1. In2Al4N3P3 (P3m1), v_N[0] (site 2 of 3), supercell size: 48 atoms: SCAN+rVV10 (remark: doubtful: the moment doesn't fit the electron count, so bands are partly filled on this k-mesh) cell spin magnetic moment 0.778 μ_B, largest on-site spin moment 0.081 μ_B